Within r2SCAN meta-GGA, Na7Ca4Bi5 in I-4 is found to have a density ρ of 4.27 g cm⁻³, an energy relative to competing phases of 16 meV/atom and a cohesive energy of the solid of 2.45 eV per atom.
CsLi₃Cl₄ in I4̄m2, No. 119 was studied in r2SCAN meta-GGA, where its density ρ equals 2.55 g cm⁻³, its energy relative to competing phases equals 29 meV/atom and its cohesive energy of the solid equals 3.42 eV per atom.
NiS₂O₇ in P2₁, No. 4 was studied in DFT (PBE), where its density ρ equals 2.88 g cm⁻³, its energy relative to competing phases equals -42 meV/atom and its cohesive energy of the solid equals 4.39 eV per atom.
Within r2SCAN meta-GGA, Cs₂YbCdF₆ in Fm3̄m, No. 225 is found to have a density ρ of 5.88 g cm⁻³, a cohesive energy of the solid of 4.15 eV per atom and a N(EF) of 0.383 per eV per atom.
Within r2SCAN+rVV10, Al(OH)₂F·2H₂O in Imm2, No. 44 is found to have a density ρ of 2.15 g cm⁻³, an energy relative to competing phases of 15 meV/atom and a cohesive energy of the solid of 4.21 eV per atom.
KAu3Po2 in P-3m1 was studied in r2SCAN+rVV10, where its density ρ equals 9.02 g cm⁻³, its energy relative to competing phases equals 141 meV/atom and its cohesive energy of the solid equals 3.05 eV per atom.
Within r2SCAN+rVV10, CaSn₂I₆ in R3̄m, No. 166 is found to have a density ρ of 4.72 g cm⁻³, an energy relative to competing phases of 1 meV/atom and a cohesive energy of the solid of 2.95 eV per atom.
LuRe2OsSi2 in Amm2 was studied in DFT (PBEsol), where its density ρ equals 13.75 g cm⁻³ and its N(EF) equals 0.44 per eV per atom.
Mn₃O₂F₄ in P4₂/mnm, No. 136 was studied in r2SCAN+U, where its density ρ equals 4.25 g cm⁻³ and its energy relative to competing phases equals 30 meV/atom.
Within r2SCAN+rVV10, MgCN₂ (magnesium cyanamide) in R3̄m, No. 166 is found to have a density ρ of 2.48 g cm⁻³, an energy relative to competing phases of -324 meV/atom and a cohesive energy of the solid of 5.57 eV per atom.
Within DFT (PBE), Cs₃TlSn₄ in R3m, No. 160 is found to have a density ρ of 4.20 g cm⁻³, an energy relative to competing phases of 65 meV/atom and a cohesive energy of the solid of 2.30 eV per atom.
LaCr₁₂B₆ in C2/m, No. 12 was studied in r2SCAN meta-GGA, where its density ρ equals 6.69 g cm⁻³, its energy relative to competing phases equals 236 meV/atom, its cohesive energy of the solid equals 4.40 eV per atom and its N(EF) equals 0.61 per eV per atom.
Within r2SCAN meta-GGA, HfMoB2 in Amm2 is found to have a density ρ of 10.78 g cm⁻³, an energy relative to competing phases of 43 meV/atom, a cohesive energy of the solid of 6.86 eV per atom and a N(EF) of 0.12 per eV per atom.
Within r2SCAN+rVV10, Cs3Au3Sb2 in R-3m is found to have a density ρ of 7.13 g cm⁻³ and a cohesive energy of the solid of 2.97 eV per atom.
ScTiFe4 in F-43m was studied in r2SCAN meta-GGA, where its density ρ equals 6.27 g cm⁻³, its energy relative to competing phases equals -8 meV/atom, its cohesive energy of the solid equals 4.78 eV per atom and its N(EF) equals 0.41 per eV per atom.
NaLiMn₂Cl₆ in P2₁2₁2, No. 18 was studied in r2SCAN meta-GGA, where its density ρ equals 2.82 g cm⁻³, its energy relative to competing phases equals 59 meV/atom and its cohesive energy of the solid equals 3.44 eV per atom.
Within r2SCAN+rVV10, Tl₃BaCl₅ in P2₁2₁2₁, No. 19 is found to have a density ρ of 5.74 g cm⁻³, an energy relative to competing phases of 14 meV/atom and a cohesive energy of the solid of 3.57 eV per atom.
Within r2SCAN meta-GGA, SrSiTeO₆ in P312, No. 149 is found to have a density ρ of 4.88 g cm⁻³ and a cohesive energy of the solid of 5.17 eV per atom.
MgZn₂MnTe₄ in I4̄2m, No. 121 was studied in r2SCAN+rVV10, where its density ρ equals 4.95 g cm⁻³, its energy relative to competing phases equals 23 meV/atom and its cohesive energy of the solid equals 2.97 eV per atom.
Within r2SCAN meta-GGA, CaCrSiO₅ in C2/c, No. 15 is found to have a density ρ of 3.78 g cm⁻³ and a cohesive energy of the solid of 5.92 eV per atom.
Mn₂FeCl₇ in P1, No. 1 was studied in r2SCAN+rVV10, where its density ρ equals 3.20 g cm⁻³ and its cohesive energy of the solid equals 3.55 eV per atom.
Within r2SCAN meta-GGA, ThNiAl in P6̄2m, No. 189 is found to have a density ρ of 9.10 g cm⁻³, an energy relative to competing phases of -55 meV/atom, a cohesive energy of the solid of 5.33 eV per atom and a N(EF) of 0.37 per eV per atom.
Within r2SCAN+U, NiInO₃ in Cmcm, No. 63 is found to have a density ρ of 6.55 g cm⁻³, an energy relative to competing phases of 112 meV/atom and a N(EF) of 0.05 per eV per atom.
Within r2SCAN meta-GGA, NbVC₂ in I4₁/amd, No. 141 (no spin) is found to have a density ρ of 6.84 g cm⁻³, a cohesive energy of the solid of 7.10 eV per atom and a N(EF) of 0.502 per eV per atom.